Simulation summary

When ordered WSe0.5Te1.5 (space group Pm) (uniaxial strain ∥ [010]: +3%) is calculated with r2SCAN+D3(BJ), the cell parameter a is 6.156 Å, the b-axis lattice constant is 3.540 Å, the unit-cell parameter c is 13.86 Å, the theoretical density is 9.134 g/cm³, the average nearest-neighbour interatomic distance is 2.684 Å and the minimum first-shell coordination distance d_min of Se is 2.518 Å.
We ran PBEsol on PtRu3SiGe3 (space group Pm) and found that its electronic density of states near the Fermi level (within about 0.2 eV) is 0.491 states/eV per atom.
When ordered Ge0.5Si0.5O2 (space group Cmmm) (uniaxial strain ∥ [100]: -1%) is calculated with HSE06@PBE, the calculated Eg (direct) is 5.105 eV.
When TaNbAsP (space group Imm2) (+0.5% isotropic strain within the (100) plane) is calculated with PBE, the mean atomic volume is 17 Å³/atom.